| Compound | Symmetry | Functional | Reflectivity (450 nm) [%] | Reflectivity (550 nm) [%] | Reflectivity (633 nm) [%] | Reflectivity (650 nm) [%] |
|---|---|---|---|---|---|---|
| Mg₄La₃Sr | Pmmm, orthorhombic | r²SCAN | 51 | 57 | 59 | 59 |
| Rh₆RuMg | P4/mmm, tetragonal | r²SCAN | 74 | 77 | 79 | 79 |
| Heusler Co2ZrSn | Fm-3m | r²SCAN | 52 | 48 | 52 | 50 |
| PdRh₉Nb₂ | P4/mmm, tetragonal | r²SCAN | 65 | 69 | 69 | 68 |
| RhSmGe | Pnma, orthorhombic | r²SCAN | 44 | 46 | 45 | 44 |
| Au₃Ge₂Sb₂ | C2/m, monoclinic | r²SCAN | 65 | 69 | 69 | 69 |
| Fe₃Sc₂Ge | P6₃/mmc, hexagonal | r²SCAN | 53 | 54 | 57 | 58 |
| Ir₂HfSi₂ | P4/nmm, tetragonal | r²SCAN | 46 | 45 | 48 | 49 |
| SnPdSe | Pca2₁, orthorhombic | r²SCAN | 55 | 55 | 57 | 56 |
| PtNb₈ | I4/mmm, tetragonal | r²SCAN | 57 | 63 | 67 | 67 |
| PtPd₃Mo₂ | Pmm2, orthorhombic | r²SCAN | 64 | 60 | 60 | 60 |
| ZnCoMn | I4mm, tetragonal | r²SCAN | 49 | 50 | 46 | 43 |